DFT results

Formula	Space group	System	Method	Remark	Result
ordered W0.25Mo0.75S1.75Te0.25	Pm	Bi_{Mo} (site 2 of 3), 1 in 12	rVV10	doubtful: the moment doesn't fit the electron count, so bands are partly filled on this k-mesh	calculated E_LUMO − E_HOMO 0.000 eV
Cu2HgSiS2Se2	C2	V substituting for Si, 1 in 4	DFT (LDA)	doubtful: the moment doesn't fit the electron count, so bands are partly filled on this k-mesh	calculated E_LUMO − E_HOMO 0.000 eV
bismuth molybdenum oxide (Bi2MoO6)	P42/mnm	Ti_{Bi}, 1 in 8	DFT-HSE06	-	calculated E_LUMO − E_HOMO 1.035 eV; total magnetic moment per cell 1 μB; largest atomic spin magnetic moment 0.552 μB
rubidium chromium iodide (RbCrI3)	P-1	v_{Rb}^×, 30-atom cell	ωB97X	doubtful	calculated E_LUMO − E_HOMO 4.703 eV
CsSiP2O7F	P21	Sn substituting for P (site 2 of 2), 1 in 8	DD-RSH-CAM	-	calculated E_LUMO − E_HOMO 6.548 eV; total magnetic moment per cell 1 μB; largest atomic spin magnetic moment 0.890 μB
strontium palladium bismuth oxide (SrPdBi2O6)	R3	Na_{Sr}, 1 in 4	DFT-HSE06	-	calculated E_LUMO − E_HOMO 1.026 eV; total magnetic moment per cell 1 μB; largest atomic spin magnetic moment 0.155 μB
Cu2HgSe2SiTe2	Fmm2	In_{Hg}, 1 in 4	DFT-HSE06	-	calculated E_LUMO − E_HOMO 0.000 eV
AlAs3Ga5Sb3	P3m1	Al_{Sb}^× (next to 1 Al and 3 Ga), 48-atom cell	DFT-HSE06	-	calculated E_LUMO − E_HOMO 0.000 eV
ordered In0.5Al0.5As0.625Sb0.375	Cm	S_{As} (site 3 of 5), 1 in 10	DFT (LDA)	-	calculated E_LUMO − E_HOMO 0.000 eV
B2GaLuO6	R-3	N_{O}, 16.7% N	MVS	-	calculated E_LUMO − E_HOMO 1.625 eV
zirconium tin sulfide (ZrSn3S8)	P3m1	Nb_{Sn} (site 1 of 3), 1 in 9	N12-SX	-	calculated E_LUMO − E_HOMO 0.000 eV
ZnAs2F12	P-1	O substituting for F (site 6 of 6), 1 in 36	HSE06+D3(BJ)	-	calculated E_LUMO − E_HOMO 3.892 eV; total magnetic moment per cell 1 μB; largest atomic spin magnetic moment 0.828 μB